When hafnium tantalum vanadium carbide (Hf₅TaVC₃) in P3m1 (external pressure of 1.5 GPa) is calculated with r²SCAN, the atomic volume is 15.9 Å^3/atom.
When manganese gold nitride (Mn₃AuN) in P4̄m2 (-1.5% isotropic strain within the (110) plane) is calculated with r²SCAN, the atomic volume is 12.9 Å^3/atom.
When molybdenum copper sulfide (MoCu₃S₄) in P4̄3m is calculated with SevenNet-0 (machine-learned potential), the atomic volume is 20.3 Å^3/atom.
We ran MS1 on PbSiP₂ in I4̄2d and found that its atomic volume is 22.7 Å^3/atom.